Computed values

According to GW (G0W0@r2SCAN), C₂H₂Cl₄ (space group No. 14) has a calculated bandgap energy of 8.57 eV.